First-principles data

## CsBS2 [I4/mcm], no spin
r²SCAN results
calculated density: 2.57 g/cm³
E_coh: 4.18 eV per atom

## Gd₂Cl₃ [C2/m, No. 12]
r²SCAN+rVV10 results
calculated density: 5.26 g/cm³
energy relative to the most stable decomposition products: -4 meV atom⁻¹
E_coh: 4.70 eV per atom
experiment: Gd2Cl3 (Cm): density 5.21 g/cm³ (single crystal, X-ray density, X-ray diffraction)

## RbNaY2Te4 [R-3m]
r²SCAN results
calculated density: 4.78 g/cm³
energy relative to the most stable decomposition products: 2 meV atom⁻¹
E_coh: 4.02 eV per atom

## Cs₂NiO₃ [Cmcm, No. 63]
r²SCAN results
calculated density: 4.65 g/cm³
energy relative to the most stable decomposition products: 52 meV atom⁻¹
E_coh: 3.64 eV per atom

## Y4NiPt3 [Pm]
r²SCAN results
calculated density: 9.58 g/cm³
energy relative to the most stable decomposition products: 3 meV atom⁻¹
E_coh: 5.88 eV per atom
DOS at the Fermi level: 0.61 per eV per atom

## K₂InIO₆ [Fm3̄m, No. 225]
GGA-PBE results
calculated density: 5.02 g/cm³
energy relative to the most stable decomposition products: 90 meV atom⁻¹
E_coh: 3.44 eV per atom
DOS at the Fermi level: 0.18 per eV per atom

## Sr₂Ru₃O₁₀ [C2/m, No. 12]
GGA-PBE results
calculated density: 5.14 g/cm³
energy relative to the most stable decomposition products: 43 meV atom⁻¹
E_coh: 5.14 eV per atom

## half-Heusler SmNiBi
r²SCAN results
calculated density: 9.98 g/cm³
energy relative to the most stable decomposition products: 24 meV atom⁻¹

## alpha-cristobalite SiO2 [P41212]
r²SCAN results
calculated density: 2.32 g/cm³
energy relative to the most stable decomposition products: 7 meV atom⁻¹
E_coh: 6.46 eV per atom
experiment: density 2.26 g/cm³ (cristobalite, X-ray density, phase in fly ash sintered at 1200 C, X-ray diffraction), cohesive energy 1855.3 kJ/mol (α-cristobalite, 298 K, enthalpy of atomisation from thermochemical data)

## EuNi₂Ru₂B₄ [P4̄, No. 81]
GGA-PBE results
calculated density: 8.09 g/cm³
energy relative to the most stable decomposition products: 2 meV atom⁻¹
E_coh: 5.95 eV per atom
DOS at the Fermi level: 0.62 per eV per atom

## Tl4SnS3 [I4/mcm]
r²SCAN+rVV10 results
calculated density: 8.31 g/cm³
energy relative to the most stable decomposition products: 89 meV atom⁻¹
E_coh: 3.12 eV per atom
DOS at the Fermi level: 0.00 per eV per atom
experiment: Tl4SnS3 (P4/ncc): density 7.85 g/cm³ (directly measured density)

## CsTlFe₂O₄ [R3̄, No. 148]
r²SCAN+U results
calculated density: 6.11 g/cm³
energy relative to the most stable decomposition products: 13 meV atom⁻¹

## CsPbBr₂Cl [Pnma, No. 62]
r²SCAN+rVV10 results
calculated density: 4.72 g/cm³
energy relative to the most stable decomposition products: 12 meV atom⁻¹
E_coh: 3.23 eV per atom

## CsBiTeO₆ [P312, No. 149]
r²SCAN results
calculated density: 5.41 g/cm³
energy relative to the most stable decomposition products: 14 meV atom⁻¹
E_coh: 3.69 eV per atom

## CdReF₆ [R3̄, No. 148]
r²SCAN results
calculated density: 5.87 g/cm³
E_coh: 4.12 eV per atom

## CsBi₂CdO₆ [P1̄, No. 2]
r²SCAN+rVV10 results
calculated density: 6.00 g/cm³
energy relative to the most stable decomposition products: 75 meV atom⁻¹
E_coh: 3.62 eV per atom